Computed values

tetragonal Ge3O8Pb5 (space group I4mm, no. 107) by TM (remark: doubtful: it includes the strain energy of another functional's geometry) → formation enthalpy -1.2 eV/atom
C8H18N2Se4 (space group C2/m) by SevenNet-l3i5+D3(BJ) (machine-learned potential) (remark: doubtful: it relaxed to a cell whose proportions differ from the given one's by over 8%) → formation enthalpy -0.1 eV/atom
trigonal zirconium tantalum gallium carbide ZrTaGaC (space group P-3m1, no. 164) by PET-MAD-S 1.6 (machine-learned potential) → formation enthalpy -0.7 eV/atom
cubic Ni-V-Al compound Ni2VAl (space group Fm-3m, no. 225) by PET-OMat-S (machine-learned potential) → formation enthalpy -0.4 eV/atom
YZnAsO (space group P4/nmm) by MACE-MPA-0 (machine-learned potential) → formation enthalpy -1.9 eV/atom
hexagonal La-Pt-Cu-In compound La3Pt2CuIn3 (space group P-62m, no. 189) by HSE06 hybrid DFT → formation enthalpy -0.9 eV/atom
orthorhombic platinum telluride PtTe5 (space group Cmmm, no. 65) by r2SCAN meta-GGA → formation enthalpy -0.2 eV/atom
Hf4ZrS6Se4 (space group P3m1) by r2SCAN+D3(BJ) → formation enthalpy -1.8 eV/atom
monoclinic silver zinc silicide Ag2ZnSi2 (space group C2/m, no. 12) by revTPSS (remark: doubtful: it includes the strain energy of another functional's geometry) → formation enthalpy 0.3 eV/atom
tetragonal Mn-Co-Pd compound Mn4Co3Pd (space group P4/mmm, no. 123) by DFT (PBEsol) → formation enthalpy 0.0 eV/atom
hexagonal Y-Ni-Pb compound YNi2Pb (space group P6_3/mmc, no. 194) by DFT-LDA (remark: doubtful: it includes the strain energy of another functional's geometry) → formation enthalpy -0.4 eV/atom
trigonal Au-Pt compound Au2Pt7 (space group P-31m, no. 162) by rMS-RPBEl → formation enthalpy 0.1 eV/atom